Simulation summary

an N vacancy near the interface of pseudomorphic Al0.25Ga0.75N on GaN(0001) (0.9 Å into the GaN from interface 2, the N face, (000-1), of GaN against Al0.25Ga0.75N, total charge +1, reaction: the N vacancy + H2 → 2 H on its cations) was studied in HSE06 (remark: one path at one site in one model; the H2 is bound to the site; not checked against measurements), where its E_a (forward) equals 0.19 eV, its reverse reaction barrier equals 1.84 eV and its E_FS − E_IS equals -1.65 eV.